Simulation summary

When GaInMgS4 (Imma, no. 74) is calculated with r2SCAN, the energy separation ΔE to the next valence band is 0.00 eV.